According to r2SCAN, V2Ga2C in P63/mmc has a Wulff-shape surface energy Σγ_hkl A_hkl/ΣA_hkl of 1.70 J/m2, a fraction of the Wulff shape covered by the predominant {hkl} family of 54 %, a flatness of the Wulff construction of 1.01, an elongation of the equilibrium crystal shape of 1, a degree of sphericity of the equilibrium crystal habit of 0.89 and a formation energy at a particle size of 5 nm of -0.282 eV/atom.

According to r2SCAN, monoclinic KHg₂AlO₄ (potassium mercury aluminum oxide) in P2/c, No. 13 has a Wulff-shape surface energy Σγ_hkl A_hkl/ΣA_hkl of 0.33 J/m2, a fraction of the Wulff shape covered by the predominant {hkl} family of 42 %, a flatness of the Wulff construction of 1.14, an elongation of the equilibrium crystal shape of 1.67, a degree of sphericity of the equilibrium crystal habit of 0.87 and a formation energy at a particle size of 5 nm of -1.481 eV/atom.

According to r²SCAN+rVV10, K2Nd18Te21 in P-62m has a Wulff-shape surface energy Σγ_hkl A_hkl/ΣA_hkl of 0.52 J/m2, a fraction of the Wulff shape covered by the predominant {hkl} family of 52 %, a flatness of the Wulff construction of 2.27, an elongation of the equilibrium crystal shape of 1, a degree of sphericity of the equilibrium crystal habit of 0.81 and a formation energy at a particle size of 5 nm of -1.516 eV/atom.

According to r2SCAN, tetragonal ZnGa₂GeAs₄ in I-42m, No. 121 has a Wulff-shape surface energy Σγ_hkl A_hkl/ΣA_hkl of 0.74 J/m2, a fraction of the Wulff shape covered by the predominant {hkl} family of 51 %, a flatness of the Wulff construction of 1, an elongation of the equilibrium crystal shape of 1.05, a degree of sphericity of the equilibrium crystal habit of 0.94 and a formation energy at a particle size of 5 nm of -0.206 eV/atom.

According to r²SCAN+U, orthorhombic ordered W₀.₅Mo₀.₅O₃ in Pnma, No. 62 (remark: with most of the surface rearranged) has a Wulff-shape surface energy Σγ_hkl A_hkl/ΣA_hkl of 0.39 J/m2, a fraction of the Wulff shape covered by the predominant {hkl} family of 46 %, a flatness of the Wulff construction of 1.15, an elongation of the equilibrium crystal shape of 2.77, a degree of sphericity of the equilibrium crystal habit of 0.78 and a formation energy at a particle size of 5 nm of -1.964 eV/atom.

At the r²SCAN+rVV10 level, Y6RuTe2 in P-62m shows a Wulff-shape surface energy Σγ_hkl A_hkl/ΣA_hkl of 0.93 J/m2, a fraction of the Wulff shape covered by the predominant {hkl} family of 63 %, a flatness of the Wulff construction of 1, an elongation of the equilibrium crystal shape of 1.5, a degree of sphericity of the equilibrium crystal habit of 0.91 and a formation energy at a particle size of 5 nm of -0.630 eV/atom.

According to r2SCAN, orthorhombic Ti₉Si₁₂Se₂S in F222, No. 22 has a Wulff-shape surface energy Σγ_hkl A_hkl/ΣA_hkl of 0.59 J/m2, a fraction of the Wulff shape covered by the predominant {hkl} family of 73 %, a flatness of the Wulff construction of 5.55, an elongation of the equilibrium crystal shape of 1.02, a degree of sphericity of the equilibrium crystal habit of 0.59 and a formation energy at a particle size of 5 nm of -0.645 eV/atom.

According to r2SCAN, rhombohedral Cs₂Li₂Ge₄Ta₂O₁₅ in R32, No. 155 has a Wulff-shape surface energy Σγ_hkl A_hkl/ΣA_hkl of 0.25 J/m2, a fraction of the Wulff shape covered by the predominant {hkl} family of 73 %, a flatness of the Wulff construction of 5.03, an elongation of the equilibrium crystal shape of 1 and a formation energy at a particle size of 5 nm of -2.217 eV/atom.

According to r²SCAN+rVV10, tetragonal RbGa₂Ge (rubidium gallium germanide) in I4/mmm, No. 139 has a Wulff-shape surface energy Σγ_hkl A_hkl/ΣA_hkl of 0.43 J/m2, a fraction of the Wulff shape covered by the predominant {hkl} family of 39 %, a flatness of the Wulff construction of 1.24, an elongation of the equilibrium crystal shape of 1, a degree of sphericity of the equilibrium crystal habit of 0.94 and a formation energy at a particle size of 5 nm of 0.024 eV/atom.

According to r2SCAN, tetragonal ScTa₄₀Sb₈Se₈ in P4/mmm, No. 123 has a Wulff-shape surface energy Σγ_hkl A_hkl/ΣA_hkl of 0.48 J/m2, a fraction of the Wulff shape covered by the predominant {hkl} family of 78 %, a flatness of the Wulff construction of 7.12, an elongation of the equilibrium crystal shape of 1, a degree of sphericity of the equilibrium crystal habit of 0.52 and a formation energy at a particle size of 5 nm of -0.150 eV/atom.

At the r²SCAN+rVV10 level, hexagonal GeTa₄S₈ in P6₃/mmc, No. 194 shows a Wulff-shape surface energy Σγ_hkl A_hkl/ΣA_hkl of 0.49 J/m2, a fraction of the Wulff shape covered by the predominant {hkl} family of 64 %, a flatness of the Wulff construction of 3.95, an elongation of the equilibrium crystal shape of 1, a degree of sphericity of the equilibrium crystal habit of 0.69 and a formation energy at a particle size of 5 nm of -1.017 eV/atom.

At the r²SCAN+rVV10 level, orthorhombic Cu₂HgSnTe₄ (copper mercury tin telluride) in Pnma, No. 62 shows a Wulff-shape surface energy Σγ_hkl A_hkl/ΣA_hkl of 0.32 J/m2, a fraction of the Wulff shape covered by the predominant {hkl} family of 34 %, a flatness of the Wulff construction of 1.54, an elongation of the equilibrium crystal shape of 1.05 and a formation energy at a particle size of 5 nm of -0.039 eV/atom.

At the r2SCAN level, trigonal CoOs₄Ir₄Au intermetallic in P-3m1, No. 164 shows a Wulff-shape surface energy Σγ_hkl A_hkl/ΣA_hkl of 1.39 J/m2, a fraction of the Wulff shape covered by the predominant {hkl} family of 65 %, a flatness of the Wulff construction of 3.5, an elongation of the equilibrium crystal shape of 1, a degree of sphericity of the equilibrium crystal habit of 0.68 and a formation energy at a particle size of 5 nm of 0.264 eV/atom.

At the r2SCAN level, trigonal KCu₃₂Ag₆ intermetallic in P-3m1, No. 164 shows a Wulff-shape surface energy Σγ_hkl A_hkl/ΣA_hkl of 0.61 J/m2, a fraction of the Wulff shape covered by the predominant {hkl} family of 67 %, a flatness of the Wulff construction of 3.89, an elongation of the equilibrium crystal shape of 1 and a formation energy at a particle size of 5 nm of 0.152 eV/atom.

According to r2SCAN, KBC7 in Pmmm has a Wulff-shape surface energy Σγ_hkl A_hkl/ΣA_hkl of 0.91 J/m2, a fraction of the Wulff shape covered by the predominant {hkl} family of 69 %, a flatness of the Wulff construction of 6.15, an elongation of the equilibrium crystal shape of 1.02, a degree of sphericity of the equilibrium crystal habit of 0.57 and a formation energy at a particle size of 5 nm of 0.030 eV/atom.

At the r²SCAN+U level, hexagonal RaNiO₃ (radium nickel oxide) in P6₃/mmc, No. 194 shows a Wulff-shape surface energy Σγ_hkl A_hkl/ΣA_hkl of 0.87 J/m2, a fraction of the Wulff shape covered by the predominant {hkl} family of 69 %, a flatness of the Wulff construction of 1, an elongation of the equilibrium crystal shape of 2.43, a degree of sphericity of the equilibrium crystal habit of 0.85 and a formation energy at a particle size of 5 nm of -1.708 eV/atom.

According to PBEsol, cubic Bi₃O₄F in I23, No. 197 (remark: with most of the surface rearranged) has a Wulff-shape surface energy Σγ_hkl A_hkl/ΣA_hkl of 0.48 J/m2, a fraction of the Wulff shape covered by the predominant {hkl} family of 53 %, a flatness of the Wulff construction of 1, an elongation of the equilibrium crystal shape of 1, a degree of sphericity of the equilibrium crystal habit of 0.95 and a formation energy at a particle size of 5 nm of -1.397 eV/atom.

At the r2SCAN level, Na2Sc24Sb6N21 in P-31m (face: (2 -1 7)) shows a Wulff-shape surface energy Σγ_hkl A_hkl/ΣA_hkl of 0.73 J/m2, a fraction of the Wulff shape covered by the predominant {hkl} family of 51 %, a flatness of the Wulff construction of 2.63, an elongation of the equilibrium crystal shape of 1, a degree of sphericity of the equilibrium crystal habit of 0.73 and a formation energy at a particle size of 5 nm of -1.732 eV/atom.

According to r2SCAN, tetragonal NaRhSi (sodium rhodium silicide) in P4/nmm, No. 129 has a Wulff-shape surface energy Σγ_hkl A_hkl/ΣA_hkl of 0.59 J/m2, a fraction of the Wulff shape covered by the predominant {hkl} family of 68 %, a flatness of the Wulff construction of 4.2, an elongation of the equilibrium crystal shape of 1, a degree of sphericity of the equilibrium crystal habit of 0.65 and a formation energy at a particle size of 5 nm of -0.478 eV/atom.

According to r²SCAN+U, Na3Mo4O12 in R-3 has a Wulff-shape surface energy Σγ_hkl A_hkl/ΣA_hkl of 0.38 J/m2, a fraction of the Wulff shape covered by the predominant {hkl} family of 76 %, a flatness of the Wulff construction of 1, an elongation of the equilibrium crystal shape of 2.58, a degree of sphericity of the equilibrium crystal habit of 0.82 and a formation energy at a particle size of 5 nm of -2.002 eV/atom.

At the r²SCAN+rVV10 level, KNaZnSiSe4 in P4/nbm shows a Wulff-shape surface energy Σγ_hkl A_hkl/ΣA_hkl of 0.38 J/m2, a fraction of the Wulff shape covered by the predominant {hkl} family of 33 %, a flatness of the Wulff construction of 1, an elongation of the equilibrium crystal shape of 2.14, a degree of sphericity of the equilibrium crystal habit of 0.89 and a formation energy at a particle size of 5 nm of -0.903 eV/atom.

At the r²SCAN+rVV10 level, monoclinic Ta₁₇Se₃S₄ in C2/m, No. 12 shows a Wulff-shape surface energy Σγ_hkl A_hkl/ΣA_hkl of 0.76 J/m2, a fraction of the Wulff shape covered by the predominant {hkl} family of 73 %, a flatness of the Wulff construction of 5.25, an elongation of the equilibrium crystal shape of 1.08, a degree of sphericity of the equilibrium crystal habit of 0.58 and a formation energy at a particle size of 5 nm of -0.346 eV/atom.

At the r²SCAN+U level, CuCo2O3(OH) in Pmn21 shows a Wulff-shape surface energy Σγ_hkl A_hkl/ΣA_hkl of 1.13 J/m2 and a fraction of the Wulff shape covered by the predominant {hkl} family of 52 %.

According to r2SCAN, KHf3N4 in R-3m has a Wulff-shape surface energy Σγ_hkl A_hkl/ΣA_hkl of 0.92 J/m2, a fraction of the Wulff shape covered by the predominant {hkl} family of 54 %, a flatness of the Wulff construction of 2.33, an elongation of the equilibrium crystal shape of 1, a degree of sphericity of the equilibrium crystal habit of 0.75 and a formation energy at a particle size of 5 nm of -1.538 eV/atom.

According to r²SCAN+rVV10, orthorhombic TiS₂ (titanium sulfide) in Pnma, No. 62 has a Wulff-shape surface energy Σγ_hkl A_hkl/ΣA_hkl of 0.43 J/m2, a fraction of the Wulff shape covered by the predominant {hkl} family of 52 %, a flatness of the Wulff construction of 2.38, an elongation of the equilibrium crystal shape of 1.28, a degree of sphericity of the equilibrium crystal habit of 0.78 and a formation energy at a particle size of 5 nm of -1.423 eV/atom.

According to r²SCAN+rVV10, Rb2ZnTe2 in P42/mcm has a Wulff-shape surface energy Σγ_hkl A_hkl/ΣA_hkl of 0.19 J/m2, a flatness of the Wulff construction of 1, an elongation of the equilibrium crystal shape of 2.2 and a formation energy at a particle size of 5 nm of -0.938 eV/atom.

According to r²SCAN+rVV10, cubic Sr₆Zn₃In₂Sn₂Se₁₆ in I2₁3, No. 199 has a Wulff-shape surface energy Σγ_hkl A_hkl/ΣA_hkl of 0.59 J/m2, a flatness of the Wulff construction of 1, an elongation of the equilibrium crystal shape of 1, a degree of sphericity of the equilibrium crystal habit of 0.95 and a formation energy at a particle size of 5 nm of -1.213 eV/atom.

At the r²SCAN+rVV10 level, orthorhombic NaHgZn₂InTe₅ in P2₁2₁2₁, No. 19 (face: (1 1 1)) shows a Wulff-shape surface energy Σγ_hkl A_hkl/ΣA_hkl of 0.38 J/m2, a fraction of the Wulff shape covered by the predominant {hkl} family of 18 %, a flatness of the Wulff construction of 1.19, an elongation of the equilibrium crystal shape of 1.01, a degree of sphericity of the equilibrium crystal habit of 0.95 and a formation energy at a particle size of 5 nm of -0.414 eV/atom.

According to r2SCAN, triclinic Sr₂Ru₂O₉ (strontium ruthenium oxide) in P-1, No. 2 has a Wulff-shape surface energy Σγ_hkl A_hkl/ΣA_hkl of 0.24 J/m2, a fraction of the Wulff shape covered by the predominant {hkl} family of 61 %, a flatness of the Wulff construction of 3.48, an elongation of the equilibrium crystal shape of 1.05, a degree of sphericity of the equilibrium crystal habit of 0.71 and a formation energy at a particle size of 5 nm of -1.583 eV/atom.

At the r²SCAN+rVV10 level, monoclinic CsInS₂ (cesium indium sulfide) in C2, No. 5 shows a Wulff-shape surface energy Σγ_hkl A_hkl/ΣA_hkl of 0.32 J/m2, a fraction of the Wulff shape covered by the predominant {hkl} family of 54 % and a flatness of the Wulff construction of 2.59.

According to r2SCAN, monoclinic WSi₂ (tungsten silicide) in C2/m, No. 12 has a Wulff-shape surface energy Σγ_hkl A_hkl/ΣA_hkl of 2.02 J/m2, a fraction of the Wulff shape covered by the predominant {hkl} family of 23 %, a flatness of the Wulff construction of 1.13, an elongation of the equilibrium crystal shape of 1.03, a degree of sphericity of the equilibrium crystal habit of 0.92 and a formation energy at a particle size of 5 nm of 0.032 eV/atom.

At the r2SCAN level, AlN in Pbca shows a Wulff-shape surface energy Σγ_hkl A_hkl/ΣA_hkl of 2.09 J/m2, a fraction of the Wulff shape covered by the predominant {hkl} family of 40 %, a flatness of the Wulff construction of 1.13, an elongation of the equilibrium crystal shape of 1.27, a degree of sphericity of the equilibrium crystal habit of 0.86 and a formation energy at a particle size of 5 nm of -1.394 eV/atom.